Computed values

When TlNdO3 (space group Ibca) (element: O, temperature: 1200, vacancies: 2) is calculated with PET-OMat corrected by r²SCAN, by classical dynamics, the log10 O self-diffusivity (or upper limit) in MD simulations with a DFT-corrected force field at T = 1200 K and 2% O-site vacancy concentration is -6.33 cm²/s, the log₁₀ σ_O (ionic, 1200 K, 2% of O sites vacant, value or upper limit) is -0.83 log₁₀ of S/cm and the O diffusion activation energy Ea (2% of O sites vacant, MD with a DFT-corrected MLIP) is 0.91 eV.
We ran PET-OMat corrected by r²SCAN, by classical dynamics on monoclinic Ba₂CeO₆Th (space group P2₁/c, No. 14) (element: O, temperature: 1200, vacancies: 2) and found that its log10 O self-diffusivity (or upper limit) in MD simulations with a DFT-corrected force field at T = 1200 K and 2% O-site vacancy concentration is -6.31 cm²/s, its log₁₀ σ_O (ionic, 1200 K, 2% of O sites vacant, value or upper limit) is -0.83 log₁₀ of S/cm and its O diffusion activation energy Ea (2% of O sites vacant, MD with a DFT-corrected MLIP) is 0.38 eV.